Computed values

Q: What does r²SCAN give for GaAlBN3 (P21, #4)?
A: The formation energy from the elements is -1.16 eV atom⁻¹.